Simulation summary

Cu2NiF8 (P21/c) / r2SCAN+U / magnetic moment at the Cu site: 0.05 μ_B / magnetic moment at the Ni site: 1.70 μ_B
Ce1 Rb4 Te8 Y3 (R-3m) / r2SCAN+rVV10 / magnetic moment at the Ce site: 1.04 μ_B